Computed values

With MS1, we obtain for ZnSnF6 (Fm-3m) an E_f of -2.38 eV per atom.

Calculations on In₄SbBi₃ (P4̄3m) with DFT-r2SCAN yield a ρ of 6.650 g/cm3, an average nearest-neighbor distance of 2.884 Å, a cell parameter a of 6.707 Å and a mean Sb-site bond distance (CN = 4) of 2.864 Å.

With PET-OMat-S (machine-learned potential), we obtain for Sn₂SiGe₃ (P3m1) a second-order elastic constant C44 of 29.23 GPa, a νH of 0.238, an empirically estimated Vickers hardness of 4.820 GPa, a longitudinal wave velocity of the polycrystalline aggregate of 4.352 km s⁻¹, a transverse elastic wave velocity in the polycrystal of 2.551 km s⁻¹ and a Debye temperature (elastic) of 279.7 K.

Calculations on Ba4ZnCdAs4 (Cm) with DFT (LDA) yield a theoretical minimum direct band gap of 0.296 eV.

With MS1, we obtain for ZrFe₄Pd (F4̄3m) an E_f of -0.22 eV per atom.

Calculations on MgRh₅ (R32) (+2.4% (0001) biaxial strain) with PET-OMat-S (machine-learned potential) yield a lowest zone-center optical phonon frequency (negative if imaginary) of 73.09 1/cm.

Calculations on AuPSeS (P1) with PET-OMAD-S+D3(BJ) (machine-learned potential) yield an E_f of -0.03 eV per atom.

Calculations on Hg₅AuCu₂ (I4/mmm) with DFT-HSE06 yield an E_f of 0.13 eV per atom.